Within Boltzmann equation in the hybrid HSE06, with Sc's mass set to 300, GaN₂Sc [Pmc2₁] (temperature: 300, mass of: Sc, mass: 300.0) is found to have a coherence fraction κC/κL at 300 K (HSE06 phonon BTE, one element's mass changed) of 0.30 %, a four-phonon scattering fraction for heat-carrying phonons at 300 K (BTE, HSE06, one element's mass changed) of 3.7 %, a Λ50% of κL accumulation (300 K, BTE, HSE06, one element's mass changed) of 153.8 nm, a κ_lat(300 K) along the a axis from the BTE with HSE06 force constants and mass substitution on one element of 40.40 W m⁻¹ K⁻¹, a lattice thermal conductivity along the b axis at 300 K from the Boltzmann transport equation in HSE06 with the atomic mass of one element changed of 21.33 W m⁻¹ K⁻¹ and a c-axis κL at 300 K (HSE06, phonon BTE, one element's mass modified) of 28.80 W m⁻¹ K⁻¹.
Within Boltzmann equation in the hybrid HSE06, with Hf's mass set to 91.2, Sr2Hf7O16 [R-3] (temperature: 300, mass of: Hf, mass: 91.2) is found to have a coherence fraction κC/κL at 300 K (HSE06 phonon BTE, one element's mass changed) of 12.55 %, a four-phonon scattering fraction for heat-carrying phonons at 300 K (BTE, HSE06, one element's mass changed) of 3.9 %, a Λ50% of κL accumulation (300 K, BTE, HSE06, one element's mass changed) of 35.1 nm, a κ_lat(300 K) along the a axis from the BTE with HSE06 force constants and mass substitution on one element of 5.57 W m⁻¹ K⁻¹, a lattice thermal conductivity along the b axis at 300 K from the Boltzmann transport equation in HSE06 with the atomic mass of one element changed of 5.57 W m⁻¹ K⁻¹ and a c-axis κL at 300 K (HSE06, phonon BTE, one element's mass modified) of 6.52 W m⁻¹ K⁻¹.